Calculations on SrCaMnF6 (space group P312) with DFT-HSE06 yield a theoretical least direct gap of 5.48 eV. Calculations on Sr6CaSn3N2 (space group Cmmm) with DFT-r2SCAN yield a formation energy of -0.8 eV per atom.